{"compound": "TaF5 adsorbed on bare RuAl(110)", "system": "coverage 1.00 per nm², intact", "method": "rev-vdW-DF2", "shortest bond length between an Ta atom of the adsorbate and an Ru atom of the surface [Å]": 2.73}